{"compound": "fluorite CaF₂", "system": "point defect Ruᵢ", "method": "DD-RSH-CAM", "minimum Ru–F interatomic distance in charge state +4 [Å]": 1.98, "minimum Ru–F interatomic distance in charge state +3 [Å]": 1.99, "minimum Ru–F interatomic distance in charge state +2 [Å]": 2.05, "minimum Ru–F interatomic distance in charge state +1 [Å]": 2.35, "minimum Ru–F interatomic distance in charge state 0 [Å]": 2.41, "minimum Ru–F interatomic distance in charge state -1 [Å]": 2.47}